Simulation summary

* geikielite (MgTiO3): GW (G0W0@r2SCAN) theoretical band gap 5.92 eV [observed: band gap 3.7 eV (298 K)]
* BeHgSi2As4 (I-4, #82): r²SCAN bulk modulus 76 GPa
* Zr4PdGa (I422, #97): r²SCAN volume 20.2 Å³ per atom
* Li4V3OF11 (P1, #1): r2SCAN+U volume 10.4 Å³ per atom
* TiVGaN (P6_3mc, #186): r²SCAN formation energy -1.10 eV per atom
* SnB4O7 (Pmn2_1, #31), temperature: 300: Boltzmann equation in the hybrid HSE06 mean lattice thermal conductivity at 300 K by the Boltzmann equation in HSE06 6.69 W/(m K), lattice thermal conductivity in its worst direction at 300 K by the Boltzmann equation in HSE06 4.25 W/(m K), ratio of the best direction's lattice thermal conductivity to the worst's at 300 K by the Boltzmann equation in HSE06 1.89, mean width of the phonons, as a share of their frequency, at 300 K by the Boltzmann equation in HSE06 1.16 %, share of the lattice thermal conductivity that is tunnelling between modes at 300 K by the Boltzmann equation in HSE06 7.09 %
* Bi2WO6 (Aea2, #41), gap: HSE06, wavelength: 589, thickness: 500: HSE06 (with r2SCAN's spin-orbit coupling added) theoretical band gap with spin-orbit coupling 3.27 eV, theoretical excess of the least direct gap over the band gap with spin-orbit coupling 0.01 eV
* LaNiHg (Cmcm): r²SCAN net magnetic moment 0.00 μB per atom